1. fluorine substituted for oxygen at the 180° domain wall on the (11-20) plane of LiNbO<sub>3</sub> (space group R3c), on the Y wall with the defect in charge state +1 at (0.875, 0.25, 0.625) of the paraelectric parent's rhombohedral cell, one defect every 82 Å² of wall: r2SCAN+rVV10 distance from F to its nearest bonded neighbour at the lowest-energy domain-wall site 1.99 Å, Bader charge of F at its most stable site at the domain wall -0.82 e, min. F bond length (preferred domain) 2.04 Å, Bader charge on F in the energetically favoured domain -0.82 e
2. SiCl<sub>4</sub> adsorbed on fluorinated α-Al<sub>2</sub>O<sub>3</sub>(0001) with 5.1 terminal F and 5.1 bridging F per nm², not dissociated, surface concentration 0.73E14 cm-2: ωB97M-V//r2SCAN+rVV10 (remark: not checked against measurements) adsorption energy (negative if bound) -0.41 eV
3. adatom of platinum on the I4/mmm Pt<sub>2</sub>Si(001) surface with silicon as the topmost layer, most stable bulk-truncated termination: r2SCAN + transition-state theory with r2SCAN vibrations (remark: this method missed its lab check on pure metals' adatoms; this ideal face wouldn't be stable in equilibrium) base-10 logarithm of the defect diffusion coefficient (cm²/s) at 300 °C -6.5, base-10 logarithm of the surface mass-transport coefficient δD in cm³ s⁻¹ at 100 °C, stoichiometric material -23.8, base-10 logarithm of the surface mass-transport coefficient δD in cm³ s⁻¹ at 300 °C, stoichiometric material -18.9, base-10 logarithm of the surface mass-transport coefficient δD in cm³ s⁻¹ at 400 °C, stoichiometric material -17.6
4. MoIr3 in P63/mmc, r2SCAN structure: PBEsol + Boltzmann transport with a constant relaxation time (remark: the same calculation in r2SCAN missed its lab check on Hall coefficients for a constant mean free path; a component's sign depends on the scattering that is assumed) ordinary low-field Hall coefficient R<sub>H</sub> for B ∥ a at 295 K (negative for electrons) 2.08 ×10⁻¹⁰ m³/C, R<sub>H</sub> (ordinary, B → 0, B ∥ c, T = 295 K, negative if electron-like) 3.90 ×10⁻¹⁰ m³/C, orientationally averaged weak-field ordinary Hall coefficient at 295 K 2.68 ×10⁻¹⁰ m³/C
5. bare Mo(110), reaction [C4H10O3P]* + Mo(PhEt)2 → [C4H10O3P]Mo(PhEt)* + PhEt (Mo(PhEt)2 = bis(ethylbenzene)molybdenum) at a full inhibitor layer of butylphosphonic acid (bound by BuPO3H2 → PC4H10O3* + ½ H2; 5.9 per nm²), less one molecule per cell,, 1.54 nm² cell, gas at 10 Pa: transition-state theory on rev-vdW-DF2//r2SCAN+rVV10 (remark: not checked against measurements; from a constrained structure, not a true saddle; its electronic state is in doubt; the reference layer relaxed to a lower form; with estimated vibrations) log10[k(250 °C)/s⁻¹] for the adsorbed precursor state reacting -38.1
6. a single W adatom on Cu(100) under 1.5% of biaxial tension: transition-state theory on RPBE with r2SCAN+rVV10's prefactor (remark: not checked against measurements; functionals disagree on its spin) adatom hop rate per path along the easy diffusion direction at 25 °C 4.8 s⁻¹, adatom hop rate per path along the easy diffusion direction at 100 °C 1100 s⁻¹, adatom hop rate per path along the easy diffusion direction at 250 °C 520000 s⁻¹, adatom hop rate per path along the easy diffusion direction at 400 °C 1.6e+07 s⁻¹
7. single Ir adatom at an Bi-substituted A-type step of Ir(111), with every second edge atom replaced by Bi: r2SCAN+rVV10 (remark: the adatom is metastable, as it's lower once it enters or rearranges the surface; the added element's arrangement is assumed) relative energy of the lower-edge step site (terrace = 0) -1.234 eV
8. a-HfO<sub>2</sub> with an OH site density of 6.7 sites/nm², reaction SiMe3Cl → SiMe3* + Cl* (SiMe3Cl = chlorotrimethylsilane), 1.19 nm² supercell: rev-vdW-DF2//r2SCAN+rVV10 (remark: r2SCAN+rVV10 missed its lab check on barriers; a lower path may exist; one patch of a glass that a learned potential made) activation barrier from the adsorbed state 0.99 eV, TS energy relative to separated reactants 0.27 eV
9. AlMe3 adsorbed on GaAs(100)-(2×2), ending in As-S pairs, coverage 0.78 per nm², reacted: split into AlC2H6 (on As and S) and CH3 (on As), 1 Al-C bond opened: ωB97M-V//r2SCAN+rVV10 (remark: not checked against measurements; counts from the monomer, though the vapour can be largely dimers; other products may be lower) reactive adsorption energy relative to the gas-phase molecule (negative = exothermic) -1.69 eV
10. Ni<sub>5</sub>Al<sub>3</sub> in Cmmm, no. 65, off-center N_Al, 2b Al sublattice, a axis shorter than b axis: LAK + defect scattering theory (remark: not checked against measurements) isotropic average of the dilute-limit defect resistivity per at.% 39.5 μΩ cm per at.%
11. interstitial H in amorphous Ga-Zn oxide (Ga:Zn = 2:1), 168-atom sample no. 5, Fermi level at the conduction band minimum, against ½H2: r2SCAN meta-GGA (remark: a learned potential made the glass; not checked against measurements; includes a lasting rearrangement of the glass) most-stable-site formation energy (charge -1, OH plus two adjacent trapped electrons) -0.29 eV
12. c-Si, substitutional Au (Au<sub>Si</sub>), charge +1, spin 1, about Cs symmetry, nucleus: Si with 4 Si at 2.35 to 2.36 Å, 5.91 Å from the atom with the most spin, mean of 3 alike: HSE06 hybrid DFT (remark: the ground state is unsure; the isotropic part lacks core polarization) ²⁹Si principal hyperfine coupling constant (smallest in magnitude) -5.47 MHz, intermediate-magnitude principal value of the ²⁹Si hyperfine tensor -5.78 MHz, ²⁹Si principal hyperfine coupling constant of largest magnitude -12.6 MHz